Simulation summary

* TaCoMo [P3m1, no. 156]: RPBE density of states within about 0.2 eV of the Fermi level 1.025 states/eV per atom, mean Fermi velocity 3.353 10⁵ m/s, spin polarisation near the Fermi level -2.59 %, largest spin moment on one atom 1.618 μB
* Ba<sub>3</sub>Ca<sub>3</sub>InBiO<sub>2</sub> [P-4m2, no. 115]: r²SCAN (remark: doubtful) density of states within about 0.2 eV of the Fermi level 0.153 states/eV per atom
* ordered In<sub>0.2</sub>Ga<sub>0.8</sub>As<sub>0.4</sub>Sb<sub>0.6</sub> [R3m, no. 160]: r²SCAN (remark: doubtful) density of states within about 0.2 eV of the Fermi level 0.017 states/eV per atom
* ordered Zr<sub>0.5</sub>Hf<sub>0.5</sub>Si [Pmmm, no. 47], with the lattice vectors of ZrTiSi<sub>2</sub>: LDA (remark: doubtful) density of states within about 0.2 eV of the Fermi level 0.378 states/eV per atom
* PbGe [I-4m2, no. 119]: PBE density of states within about 0.2 eV of the Fermi level 0.501 states/eV per atom, mean Fermi velocity 11.78 10⁵ m/s
* YCI, nanosheet, uniaxial strain of +3% parallel to the shortest primitive vector, no Poisson relaxation: PBE density of states within about 0.2 eV of the Fermi level 0.291 states/eV per atom, energy relative to the unstrained cell 5.972 meV/atom, uniaxial stress, positive in tension 2.658 N/m
* HfTi3Si2Ge2 [Pm]: PBEsol density of states within about 0.2 eV of the Fermi level 0.294 states/eV per atom
* CuO [P4<sub>2</sub>/mmc, no. 131], (001) biaxial strain, ε = -2.4%: PBE density of states within about 0.2 eV of the Fermi level 0.565 states/eV per atom, mean Fermi velocity 2.979 10⁵ m/s
* InGaNAs [R3m, no. 160], (11-20) biaxial strain, ε = +1%: LDA density of states within about 0.2 eV of the Fermi level 0.311 states/eV per atom, energy relative to the unstrained cell 1.503 meV/atom, mean in-plane stress, positive in tension 1.201 GPa
* BaRu<sub>2</sub>P<sub>2</sub> [I4/mmm, no. 139]: RPBE density of states within about 0.2 eV of the Fermi level 0.345 states/eV per atom
* HfNb<sub>3</sub>Si<sub>4</sub> [Pm, no. 6], +1.2% uniaxial deformation along [100]: PBEsol density of states within about 0.2 eV of the Fermi level 0.526 states/eV per atom
* rock-salt NbC [Fm-3m]: PBE density of states within about 0.2 eV of the Fermi level 0.371 states/eV per atom, mean Fermi velocity 8.034 10⁵ m/s, shear modulus (Hill average) 207.7 GPa, Young's modulus (Hill average) 507.6 GPa, elastic constant C11 674.5 GPa, elastic constant C12 119.3 GPa [experiment: shear modulus 167 GPa (average shear modulus), Young's modulus 580 GPa, C11 620 GPa (rock salt, single crystal), C12 200 GPa (rock salt, single crystal)]
* TaMoS<sub>2</sub>Se<sub>2</sub> [P3m1, no. 156]: LAK density of states within about 0.2 eV of the Fermi level 0.397 states/eV per atom
* ordered Ta<sub>0.5</sub>Nb<sub>0.5</sub>Co<sub>3</sub> [P4/mmm, no. 123], (001) biaxial strain, ε = -0.8%: LDA density of states within about 0.2 eV of the Fermi level 1.026 states/eV per atom
* ZrSnTe<sub>4</sub>, nanosheet: PBEsol density of states within about 0.2 eV of the Fermi level 0.319 states/eV per atom
* Ta [Im-3m, no. 229], external pressure of 12 GPa: PBEsol+SOC density of states within about 0.2 eV of the Fermi level 1.302 states/eV per atom, mean Fermi velocity 6.279 10⁵ m/s
* VIr3 [Pm-3m]: PBEsol density of states within about 0.2 eV of the Fermi level 0.563 states/eV per atom, mean Fermi velocity 4.672 10⁵ m/s, Drude plasma energy (mean over directions) 5.529 eV, resistivity times mean free path, ρλ (mean over directions) 10.39 10⁻¹⁶ Ω m²
* TiMoSi [P-62m, no. 189], with the lattice vectors of TiCoSi: r²SCAN density of states within about 0.2 eV of the Fermi level 0.803 states/eV per atom
* Fe<sub>7</sub>Ni [C2/m, no. 12], (001) biaxial strain, ε = +2%: PBE density of states within about 0.2 eV of the Fermi level 0.908 states/eV per atom, spin polarisation near the Fermi level 3.29 %, largest spin moment on one atom 2.344 μB
* NbP [P-6m2]: PBEsol density of states within about 0.2 eV of the Fermi level 0.287 states/eV per atom, mean Fermi velocity 3.061 10⁵ m/s
* PdAu<sub>3</sub> [C2/m, no. 12], (100) in-plane biaxial strain of +2.4%, no out-of-plane cell relaxation: PBE density of states within about 0.2 eV of the Fermi level 0.358 states/eV per atom, mean in-plane stress, positive in tension 6.214 GPa
* NbRuCoAl [P4mm], -1.6% biaxial strain in the (001) plane: LDA density of states within about 0.2 eV of the Fermi level 0.806 states/eV per atom, mean Fermi velocity 2.748 10⁵ m/s
* Mg<sub>2</sub>SnPBr<sub>3</sub> [P4/mmm, no. 123]: LDA density of states within about 0.2 eV of the Fermi level 0.146 states/eV per atom
* MgIrAs<sub>2</sub> [R3m, no. 160]: LDA density of states within about 0.2 eV of the Fermi level 0.510 states/eV per atom, mean Fermi velocity 5.195 10⁵ m/s